Calculated properties

At the PBEsol+DMFT level, a tantalum atom occupying a vanadium lattice site in VHf2N3 in P-3m1 (1 in every 4 substituted) shows a largest screened d-shell local moment in the paramagnetic phase of 1.475 μB and a largest unscreened (instantaneous) d-shell local moment of 2.186 μB.
At the PBEsol+DMFT level, a (100) film of CsVS3 (about 10 Å thick (on the ordered crystal's own axes), with O for the outermost S) shows a largest screened d-shell local moment in the paramagnetic phase of 1.000 μB and a largest unscreened (instantaneous) d-shell local moment of 1.956 μB.
According to PBEsol+DMFT, Mg7TiH16 in Fm-3m has a largest screened d-shell local moment in the paramagnetic phase of 1.506 μB and a largest unscreened (instantaneous) d-shell local moment of 2.049 μB.
At the PBEsol+DMFT level, NiCo3Fe3 in I4mm shows a largest screened d-shell local moment in the paramagnetic phase of 2.291 μB and a largest unscreened (instantaneous) d-shell local moment of 2.604 μB.